Simulation summary

According to DFT (r2SCAN), ZnPt$_{8}$ (I4/mmm, no. 139) has a compression modulus of 258 GPa.